Computed values

HISS predicts that an N vacancy with added 2 F near the interface of pseudomorphic Al0.25Ga0.75N on GaN(0001) (1.6 Å into the GaN from interface 1, the Ga face, (0001), of GaN against Al0.25Ga0.75N) (remark: one site in one model; shallow levels aren't counted) has a stable charge across the gap of GaN of 1 e.
r2SCAN predicts that a Ga dangling bond with three N back-bonds plus an added H atom near the interface between Al2SiO5 and GaN(0001) (0.8 Å into the GaN from interface 1, the Ga face, (0001), of GaN against Al2SiO5) (remark: one site in one model; shallow levels aren't counted; a lower structure may be missing; a form with H as a separate proton is probably lower) has a stable charge across the gap of GaN of 0.00 e.
HSE06 gives the C_Ga substitutional defect near the Si3N4/GaN interface, polar-face model (5.7 Å into the GaN from interface 1, the Ga face, (0001), of GaN against Si3N4) (remark: one site in one model; shallow levels aren't counted) a stable charge across the gap of GaN of 1 e.